{"compound": "RbAg2Br6", "space_group": "C2/m", "method": "r2SCAN+rVV10", "electron occupation of the 4p subshell per rubidium atom": 6.0, "DOS-weighted average of E − E_F over occupied Rb 4p states [eV]": -10.06, "electron occupation of the 4d subshell per silver atom": 9.7, "DOS-weighted average of E − E_F over occupied Ag 4d states [eV]": -3.45, "electron occupation of the 4p subshell per bromine atom": 5.3, "DOS-weighted average of E − E_F over occupied Br 4p states [eV]": -2.63}